Simulation summary

formula; system; functional; remark; result
α-cristobalite SiO2(101) with 4.9 single silanols per nm²; "band of the rock of CH3 bonded to Si (the highest in wavenumber of 3 such; 2 modes per cell) at the reacting site after the step O-H* + SiMe3(OEt) → O-SiMe2(OEt)* + CH4, 1.6 nm² cell"; r²SCAN+rVV10; "such values missed their lab check in r2SCAN+rVV10; the product may have lower forms"; "harmonic wave number of the lowest-energy mode in the band 836 cm^-1; maximum harmonic wavenumber among the band's modes 865 cm^-1; harmonic frequency ω seen with the IR field perpendicular to the surface plane 850 cm^-1; harmonic wavenumber for an electric field parallel to the surface 837 cm^-1"
Si(100)-(2×1), with one H on each dimer atom; band of the bend of SiH bonded to three Si (8 modes per cell) at the reacting site after the step Si-H* + Ru(EtCp)(dmpd) → Si-Ru(EtCp)* + Hdmpd (dmpd = 2,4-dimethylpentadienyl), 1.2 nm² cell; r²SCAN+rVV10; the product may have lower forms; "harmonic wave number of the lowest-energy mode in the band 598 cm^-1; maximum harmonic wavenumber among the band's modes 642 cm^-1"
clean (111) surface of iridium; band of the symmetric Ir-N stretch of NH2 bonded to two Ir (2 modes per cell) at the reacting site after the step N2H4 → NH2* + NH2* (N2H4 dissociates at its N-N bond), 1.0 nm² cell; r²SCAN+rVV10; "such values missed their lab check in r2SCAN+rVV10; the product may have lower forms"; "harmonic wave number of the lowest-energy mode in the band 532 cm^-1; maximum harmonic wavenumber among the band's modes 555 cm^-1"
clean (0001) surface of ruthenium; "band of the bend of CH bonded to two C and Ru (mixed with the C-C stretch of CH bonded to two C and Ru; the 4th highest in wavenumber of 7 such; 6 modes per cell) at the reacting site after the step RuCp2 → Ru(C5H5)* + C5H5*, 1.0 nm² cell"; r²SCAN+rVV10; "such values missed their lab check in r2SCAN+rVV10; the product may have lower forms"; "harmonic wave number of the lowest-energy mode in the band 1010 cm^-1; maximum harmonic wavenumber among the band's modes 1068 cm^-1"